{"formula": "(11-20) ordered Ga0.5Al0.5N surface", "sg": "P3m1", "case": "thickness t = 9.5 Å", "xc": "r2SCAN+D3(BJ)", "calculated direct band gap [eV]": 2.721}
{"formula": "(100) ordered InTe0.5S0.5 surface", "sg": "Pmn21", "case": "thickness t = 6.3 Å", "xc": "HSE06", "remark": "doubtful: the step to a band edge, which was taken from another method's bands, may not hold here", "CBM depth below vacuum [eV]": 4.7}
{"formula": "ordered WS0.5Se1.5", "sg": "P3m1", "case": "Cl_Se (site 2 of 3), 1 out of 12", "xc": "PBE", "calculated energy separation between the highest filled and lowest empty states [eV]": 0.000}
{"formula": "(10-10) Mg4PBr5 surface", "sg": "P-62m", "case": "thickness t = 6.8 Å", "xc": "r2SCAN", "surface energy [J m-2]": 0.1}
{"formula": "Ti2HfCN2", "sg": "P-3m1", "xc": "PBEsol", "unit cell dimension a [Å]": 3.088, "cell length c [Å]": 7.462}
{"formula": "(11-20) Nb2CN surface", "sg": "P3m1", "case": "thickness t = 6.5 Å", "xc": "PBEsol", "work function [eV]": 3.8}
{"formula": "(0001) ordered Si0.5Ge0.5 surface", "sg": "R-3m", "case": "12.8-Å-thick slab passivated with hydrogen", "xc": "HSE06@PBE", "valence band maximum below the vacuum level [eV]": 4.9}
{"formula": "TiP-type ZrAs", "sg": "P63/mmc", "case": "Pb_As (site 2 of 2), 1 out of 16", "xc": "LDA", "electronic DOS in a window of about ±0.4 eV centered on the Fermi energy [states/eV per atom]": 0.374}
{"formula": "(110) L10 PtZn surface", "sg": "P4/mmm", "case": "thickness t = 12.2 Å", "xc": "PBE", "work function [eV]": 4.7}
{"formula": "In3AsSb2", "sg": "Imm2", "xc": "PBE", "E_f [eV per atom]": -0.1}
{"formula": "Ba3Zr2TiO9", "sg": "P-3m1", "xc": "PBE", "remark": "doubtful", "directionally averaged hole effective mass (harmonic mean) [mₑ]": 1.264}
{"formula": "ZrTiSe4", "sg": "P2/m", "case": "sheet, 2 layers", "xc": "vdW-DF-cx", "remark": "doubtful", "electronic DOS in a window of about ±0.2 eV centered on the Fermi energy [states/eV per atom]": 0.145}
{"formula": "ordered Cs0.25Rb0.75GaS2", "sg": "C2", "xc": "WC", "remark": "doubtful: it includes the strain energy of another functional's geometry", "ΔE_mix vs. C2/c CsGaS2 and C2/c RbGaS2 [meV per atom]": 1.633}
{"formula": "NbWTe4", "sg": "Pmn21", "case": "free-standing 2D crystal, 2L", "xc": "LDA", "work function [eV]": 5.0}
{"formula": "PtAsF", "sg": "P3m1", "xc": "GLLB-SC", "calculated band gap [eV]": 0.9}
{"formula": "Ta2S5", "sg": "C2/m", "case": "free-standing 2D crystal, 2L", "xc": "LDA", "remark": "doubtful: the gap is so narrow that the bands may be crossed or inverted", "calculated band gap [eV]": 0.1}
{"formula": "Mo6SnS8", "sg": "R-3", "case": "Br_S (3-fold site), 1 out of 16", "xc": "PBEsol", "remark": "doubtful", "electronic DOS in a window of about ±0.4 eV centered on the Fermi energy [states/eV per atom]": 0.411}
{"formula": "(101) KAlTe2 surface", "sg": "I4/mcm", "case": "thickness t = 5.3 Å", "xc": "PBEsol", "CBM depth below vacuum [eV]": 2.3}
{"formula": "(110) ordered NiGe0.5Si0.5 surface", "sg": "Pmm2", "case": "thickness t = 4.6 Å", "xc": "PBE", "average nearest-neighbor distance ⟨d_NN⟩ [Å]": 2.350, "z_max − z_min of the slab's atomic positions [Å]": 2.662, "shortest interatomic distance [Å]": 2.317}
{"formula": "HfZr2S6", "sg": "P-3m1", "case": "neutral Zr-on-Hf antisite, 36-atom cell, from the pure elements", "xc": "r2SCAN+D3(BJ)", "formation energy E_f [eV]": 0.1}
{"formula": "Ga3Sb2P", "sg": "Imm2", "case": "(010) surface, 18.7 Å film", "xc": "r2SCAN+D3(BJ)", "valence band maximum below the vacuum level [eV]": 4.7}
{"formula": "Cs2MnTe2", "sg": "C2/c", "case": "Rb_Cs, 1 out of 12", "xc": "r2SCAN", "total spin magnetic moment of the cell [μB]": 0.000, "largest on-site spin moment [μB]": 4.352}
{"formula": "ordered InSb0.5As0.25P0.25", "sg": "P-42m", "xc": "LDA", "remark": "doubtful", "G_Hill [GPa]": 23.05, "VRH Young's modulus [GPa]": 60.57, "Poisson's ratio (Voigt–Reuss–Hill average)": 0.314, "Vickers hardness predicted by an empirical model [GPa]": 3.481, "speed of sound (longitudinal, polycrystalline) [km s⁻¹]": 3.888, "transverse sound velocity v_t of the polycrystalline aggregate [km s⁻¹]": 2.025}
{"formula": "ordered In0.75Ga0.25Sb", "sg": "P-43m", "xc": "PBE", "cell volume per atom [Å3/atom]": 35}